First-principles data

At the RPBE level, gallium arsenide (GaAs) (F-43m) (uniaxial deformation normal to the (110) planes, Poisson effect suppressed) shows a true stress at 18% elongation of 10.8 GPa, a true stress at 21% elongation of 11.1 GPa, a true stress at 24% elongation of 11.2 GPa, a true stress at 27% elongation of 11.0 GPa and a true stress at 30% elongation of 10.7 GPa.
At the r2SCAN level, interstitial O in wurtzite AlN (P63mc) (charge 0, Cs symmetry, atom: the defect's O, with 1 N and 2 Al as neighbours) shows an on-site force constant along the stiffest axis (all other atoms fixed) of 44.5 eV/Å², a self-force constant along the middle principal axis with the rest of the lattice frozen of 19.0 eV/Å² and an on-site force constant along the softest direction (all other atoms fixed) of 3.18 eV/Å².
At the rev-vdW-DF2//r²SCAN+rVV10 level, the reaction SiH2Cl* → SiHCl* + H* (decomposition of an adsorbed fragment; the group's H moves to a surface Si atom that is two bonds from its site, and its Si atom bonds to a surface Ge atom that is two bonds from its site) at the two atoms of one dimer (Si-SiH2Cl and Si-Cl) on otherwise clean Si<sub>0.5</sub>Ge<sub>0.5</sub>(001)-(2×1) coherently strained to Si (−2.0% strain) (A = 2.36 nm² per surface cell) (remark: r2SCAN+rVV10 missed its lab check on barriers; a state with two lone dangling bonds may have a lower, spin-polarized form; one random arrangement of the alloy; the saddle may be that of another motion) shows a barrier height of 0.62 eV and a reverse barrier of 0.59 eV.
According to r²SCAN+rVV10//rev-vdW-DF2, the reaction HMe-amd* → Me-amd* + H* on Al-terminated RuAl(100) (HMe-amd: N,N'-dimethylacetamidine, Me-amd: N,N'-dimethylacetamidinate) (remark: the same calculation in rev-vdW-DF2 missed its lab check) has an activation energy from the adsorbed reactant of 0.79 eV and an E<sub>a</sub>,app (from the gas-phase reactant) of -1.14 eV.
According to r2SCAN, vacancy-compensated Al-doped Pca2₁ HfO<sub>2</sub>, Al on 6.25% of cation sites and vacancies on 1.56% of O sites (ε = +1% (biaxial), (001) film, Hf<sub>30</sub>Al<sub>2</sub>O<sub>63</sub> SQS supercell, uniform P reversal, oxygen moving across the cation planes via a Pbcm structure) (remark: not checked against measurements) has a ferroelectric switching barrier of 187.2 meV per formula unit, a relative energy of the reversed state (initial state = 0, dopants not redistributed) of 13.0 meV per formula unit and a ferroelectric polarization P<sub>s</sub> along c, half of the total reversal 2P_s of 75.7 μC/cm2.
According to HSE06, an Ag<sub>i</sub> center in ordered Hf<sub>0.5</sub>Zr<sub>0.5</sub>O<sub>2</sub> (Pc) (ordered alloy, lowest-energy configuration along the migration path) (remark: a rival form or path lies close; not checked against measurements) has a minimum principal component of the elastic dipole tensor, charge state +1, Fermi level at the valence band maximum (positive for expansion) of 19.8 eV, an elastic dipole tensor, middle principal component, q = +1, E<sub>F</sub> at VBM, positive if the defect expands the lattice of 22.3 eV and a maximum eigenvalue of the elastic dipole tensor P<sub>ij</sub> for q = +1 and E<sub>F</sub> = E<sub>VBM</sub> (positive = expansive) of 28.9 eV.
At the rev-vdW-DF2 level, NH<sub>2</sub>(ads) → NH(ads) + H(ads) on Al-terminated Al<sub>3</sub>Ta(110) (remark: this method missed its lab check) shows an activation energy from the adsorbed reactant of 1.46 eV.
At the RPBE//rev-vdW-DF2 level, the reaction Ru(tmm)* → Ru(CH2C(CH)CH2)* + H* on Ru(10-11) (tmm: trimethylenemethane) (remark: this method puts whole depositions too far uphill) shows a reaction energy with each species adsorbed separately of -0.13 eV.